Computed values

first intermediate on the water route, promoted by NH3, for aqueous cleavage of the Ge–Si bond of GeH(SiH3)(OH)–SiH3 (cluster model of SiGe), 3 further explicit waters, etchant at 1 mol/L, associative path; at this point: adduct by ωB97M-V/SMD//B3LYP-D4 -> Wiberg index of the scissile Ge–Si bond to the leaving group 0.97, net atomic charge of the germanium centre from intrinsic atomic orbitals 0.48 e, intrinsic atomic orbital (IAO) charge of the departing silicon 0.40 e
second transition state in the aqueous oxidation of the Ge-Si bond of GeH2(OH)-SiH3 (a cluster model of SiGe) by H2O2 with F⁻, 3 further explicit waters, etchant at 1 mol/L, its parts already together, multistep oxidation; at this point: Ge-O forms, Ge-Si breaks and O-O breaks by ωB97M-V/SMD//B3LYP-D4 -> Wiberg index of the scissile Ge–Si bond to the leaving group 0.56, net atomic charge of the germanium centre from intrinsic atomic orbitals 0.46 e, intrinsic atomic orbital (IAO) charge of the departing silicon 0.77 e, Wiberg bond order of the Ge–O bond being formed 0.14
first intermediate in the aqueous oxidation of the Ge-Si bond of GeH(SiH3)(OH)-SiH3 (a cluster model of SiGe) by H2O2 with F⁻, 3 further explicit waters, etchant at 1 mol/L, its parts already together, multistep oxidation; at this point: with the bond whole by ωB97M-V/SMD//B3LYP-D4 -> Wiberg index of the scissile Ge–Si bond to the leaving group 0.86, net atomic charge of the germanium centre from intrinsic atomic orbitals 0.38 e, intrinsic atomic orbital (IAO) charge of the departing silicon 0.61 e
second transition state in the aqueous oxidation of the Ge-Si bond of GeH2F-SiH3 (a cluster model of SiGe) by peracetic acid, 3 further explicit waters, etchant at 1 mol/L, multistep oxidation; at this point: Ge-O forms, Ge-Si breaks, O-O breaks and H transfer by ωB97M-V/SMD//B3LYP-D4 -> Wiberg index of the scissile Ge–Si bond to the leaving group 0.72, net atomic charge of the germanium centre from intrinsic atomic orbitals 0.58 e, intrinsic atomic orbital (IAO) charge of the departing silicon 0.70 e, Wiberg bond order of the Ge–O bond being formed 0.15